RuRhAl2 (P4/mmm), (110) surface, 10.6 Å film by PBE -> mean distance to the nearest neighbour 2.562 Å, distance between the film's outermost nuclei 8.512 Å, shortest distance between two atoms 2.517 Å
Ru2Ni (P-3m1) by MACE-MPA-0 (machine-learned potential) -> formation energy 0.1 eV/atom
monoclinic gallium oxide(100), 5.9 Å thick by HSE06@PBE -> calculated smallest direct gap 4.154 eV; vs observed: bulk Ga2O3 (β, C2/m): smallest direct gap = 4.9 eV (ARPES)
pyrite-type nickel disulfide(110) (Pa-3), 5.9 Å thick by PBEsol -> work function 5.1 eV
MnP2SnS6 (C2), two-dimensional crystal, 2 ML by rev-vdW-DF2 -> cleavage energy 0.3 J/m2
Si5C (Imm2), neutral C interstitial, 30-atom cell, Si-rich by PET-MAD-S 1.6 (machine-learned potential) -> formation energy 1.3 eV
Sn3Ge3P5N3 (P-6) by r2SCAN -> volume 20 Å³/atom
NaBiTe2(11-20) (R-3m), 9.0 Å thick by HSE06@PBE -> calculated smallest direct gap 1.780 eV
ScZnAlO4 (R3m) by LDA -> mean electron effective mass 0.42 m_e
Zn2PBr, two-dimensional crystal by PBEsol (remark: doubtful) -> electron affinity 4.1 eV
Si5C3Ge2 (Cm), neutral antisite Ge on the Si sublattice (site 1 of 5), periodic cell with 30 atoms by PBEsol -> density of states within about 0.4 eV of the Fermi level 0.172 states/eV per atom
IrO2 (P42/mnm), (110) surface, 12.8 Å film by RPBE -> work function 6.0 eV